When the reaction Ru(PhEt)(Et-chd) → Ru(PhEt)* + Et-chd (Ru(PhEt)(Et-chd) = (1-ethyl-1,4-cyclohexadiene)(ethylbenzene)ruthenium) on SiOCH model surface of methylated a-SiO$_{2}$ (2.8 Si-CH$_{3}$/nm², 1.4 OH/nm²) (A = 1.45 nm², P = 10 Pa) is calculated with transition-state theory on ωB97M-V//r2SCAN+rVV10 (remark: r2SCAN+rVV10 missed its lab check on sticking probabilities; a lower path may exist; an upper limit; from a constrained structure, not a true saddle; one patch of a glass that a learned potential made; the slab may have a lower form; with estimated vibrations), the Arrhenius activation energy at 250 °C, relative to the adsorbed state is 1.76 eV, the log10[k(250 °C)/s⁻¹] for the adsorbed precursor state reacting is -5.0 and the base-10 logarithm of the reactive sticking coefficient, 250 °C is -14.6.
We ran transition-state theory on r2SCAN+rVV10 on the reaction Ru(dmbd)(CO)3 → Ru(dmbd)(CO)2* + CO (Ru(dmbd)(CO)3 = tricarbonyl(2,3-dimethylbutadiene)ruthenium) on a-HfO$_{2}$ with an OH site density of 6.7 sites/nm² (A = 1.19 nm², P = 10 Pa) (remark: this method missed its lab check on sticking probabilities; one patch of a glass that a learned potential made; other bonds change too; the saddle may be that of another motion) and found that its Arrhenius activation energy at 250 °C, relative to the adsorbed state is 1.78 eV, its base-10 logarithm of the Arrhenius A factor for reaction from the adsorbed precursor state in s⁻¹ at 250 °C is 13.2, its log10[k(250 °C)/s⁻¹] for the adsorbed precursor state reacting is -3.9, its base-10 logarithm of the reverse rate coefficient in s⁻¹ at 250 °C is 8.6 and its base-10 logarithm of the reactive sticking coefficient, 250 °C is -12.8.
When the reaction RuO4 → RuO3* + O* at a full inhibitor layer of thiophene (bound by thiophene → C4H4S*; 2.5 per nm²) on bare Ru(0001) surface (A = 1.57 nm², P = 10 Pa) is calculated with transition-state theory on optB88-vdW//r2SCAN+rVV10 (remark: not checked against measurements; an unconfirmed saddle; with estimated vibrations), the Arrhenius activation energy at 250 °C, relative to the adsorbed state is 0.53 eV, the log10[k(250 °C)/s⁻¹] for the adsorbed precursor state reacting is 8.1 and the base-10 logarithm of the reactive sticking coefficient, 250 °C is 0.0.
We ran transition-state theory on optB88-vdW//r2SCAN+rVV10 on the reaction MoCl5 → MoCl4* + Cl* at a full inhibitor layer of butylphosphonic acid (bound by BuPO3H2 → PC4H10O3* + ½ H2; 5.6 per nm²) on bare TiN(100) (1.78 nm² cell, gas at 10 Pa) (remark: not checked against measurements; a surface atom is drawn up, over an unknown barrier; from a constrained structure, not a true saddle; the adsorbed precursor is ionized, so this holds only at about one per cell; with estimated vibrations) and found that its Arrhenius activation energy at 400 °C, relative to the adsorbed state is 6.07 eV and its log10[k(400 °C)/s⁻¹] for the adsorbed precursor state reacting is -34.7.